DFT results

[DFT-PBEsol] S diffusion along the Σ13 (320)[001] symmetric tilt grain boundary in fcc Cu (remark: the same calculation in r2SCAN missed its lab check): activation energy for migration of the S–vacancy pair on Cu sites along [001] = 0.74 eV, activation energy for migration of the S–vacancy pair on Cu sites along [2-30] = 1.32 eV